First-principles data

Formula  Space group  Case  Theory  Remark  Result  experiment
MgCu3O4  P3m1  -  RPBE  doubtful: it includes the strain energy of another functional's geometry  formation energy from the elements -0.81 eV per atom  -
CuK₂SbCl₆  Fm3̄m, cubic  -  GGA-PBEsol  -  frequency of the lowest Γ-point optical mode (negative values denote imaginary frequencies) -54.51 cm-1  -
Cd2SeTe  R3m  -  GGA-PBE  -  cell volume per atom 32.9 Å³ per atom  -
4H-silicon carbide  -  initial structure: P63mc, variant 1  GGA-PBEsol  -  formation energy from the elements -0.27 eV per atom  formation enthalpy = -66.6 kJ/mol (4H)